Q: What does DFT (PBEsol) give for a chlorine dopant on a sulfur site (site 7 of 10) in triclinic S5Ta3 [P1] (1/20 substitution)?
A: The substitutional energy is 0.4 eV.

Q: What does HSE12s+SOC give for a tetragonal AlAs5Ga2In2(100) slab [I-4m2] (6.2 Å thick film)?
A: The calculated minimum vertical band gap is 1.190 eV.

Q: What does rVV10 give for an iodine dopant on a tellurium site (site 3 of 3) in trigonal SiTe (silicon monotelluride) [P-3m1] (1/24 substitution)?
A: The electronic density of states near the Fermi level (within about 0.4 eV) is 0.197 states/eV per atom.

Task: estimate the DFT (LDA) result for a silicon dopant on an indium site in CuAu-ordered copper indium disulfide (1/8 substitution) (remark: doubtful: it includes the strain energy of another functional's geometry).
Answer: substitutional energy 1.1 eV

Task: estimate the DFT (r2SCAN) result for a neutral Al-on-Co antisite in CoGa4Al [I4/mcm] (24-atom cell).
Answer: average outward breathing displacement of the defect's nearest neighbours 0.130 Å and maximum host-atom displacement Δr_max 0.137 Å

Q: What does hybrid DFT (HSE06) give for an isolated sheet of orthorhombic GeTe (germanium(II) telluride) [P212121] (layer number N = 1)?
A: The calculated Eg is 1.6 eV.
In experiments on bulk GeTe (amorphous), the optical gap is 0.5 eV (300 K, photon energy where absorption coefficient is 100 cm-1, optical absorption).

Q: What does hybrid DFT (HSE06) give for tetragonal MgTiZn2 [P4/mmm]?
A: The electronic density of states near the Fermi level (within about 0.4 eV) is 0.403 states/eV per atom.

Task: estimate the WC result for cubic FeGaRhRu [F-43m] (remark: doubtful: it includes the strain energy of another functional's geometry).
Answer: enthalpy of formation -0.3 eV atom⁻¹

Q: What does hybrid DFT (HSE06) give for tetragonal Hf2RuTa [P4/mmm]?
A: The electronic density of states near the Fermi level (within about 0.2 eV) is 0.718 states/eV per atom and the mean Fermi speed is 5.013 10⁵ m/s.

Q: What does DFT (PBEsol) give for a hafnium dopant on a calcium site in monoclinic Ca2Pt9Sr [C2/m] (1/6 substitution)?
A: The electronic density of states near the Fermi level (within about 0.4 eV) is 0.607 states/eV per atom.

Task: estimate the DFT (LDA) result for the (001) face of orthorhombic In2Se (diindium selenide) [Cmcm] (15.0 Å thick film).
Answer: electronic density of states near the Fermi level (within about 0.2 eV) 0.217 states/eV per atom

Q: What does DFT (PBEsol) give for a rhombohedral C4Nb2TaW(11-20) slab [R3m] (7.8 Å thick film)?
A: The electronic density of states near the Fermi level (within about 0.2 eV) is 0.503 states/eV per atom.